- Ti2TaAl5 (Pmmm): DFT (r2SCAN) bulk modulus 129 GPa
- Hf3TiCN3 (P4mm): DFT (PBEsol) bulk modulus 269 GPa
- Ag2TeF6 (R-3): rVV10 bulk modulus 30 GPa
- InAlBP3 (Cm): PET-OMAD-S (machine-learned potential) bulk modulus 92 GPa
- Ba3S2Se (P-3m1): DFT (PBEsol) bulk modulus 44 GPa
- KBiF4 (P4/mmm): DFT (LDA) bulk modulus 73 GPa
- ScInPbI6 (P312): DFT (PBEsol) bulk modulus 15 GPa
- MgScIrCu (F-43m): DFT (PBEsol) bulk modulus 126 GPa
- CaCdMgSi2 (I-4m2): PET-MAD-S 1.6 (machine-learned potential) bulk modulus 59 GPa
- IrAsTe (Pmn21): DFT (PBEsol) bulk modulus 148 GPa
- CuAu-type InCuS2: optB88-vdW bulk modulus 65 GPa; vs experimental value: InCuS2 (chalcopyrite, I-42d): bulk modulus = 71.1 GPa
- MgCN2 (C2/m): DFT (PBEsol) (remark: doubtful: it relaxed to a cell whose proportions differ from the given one's by over 8%) bulk modulus 102 GPa
- NaKAuAs (Ama2): DFT (PBEsol) bulk modulus 26 GPa
- Mg2Cl3Br (Pmm2): HSE06+D3(BJ) bulk modulus 18 GPa
- Ni2Cu3 (C2/m): DFT (PBEsol) bulk modulus 194 GPa
- Ti2NbMoN2 (Imm2): PET-OMAD-S (machine-learned potential) bulk modulus 193 GPa